First-principles data

compound, symmetry, theory, volumetric mass density [g/cm^3], decomposition energy ΔEd (compound minus competing phases) [meV/atom], cohesive energy Ec [eV per atom]
In₂TeSe₂, Cm, PBE, 5.25, 30, 2.90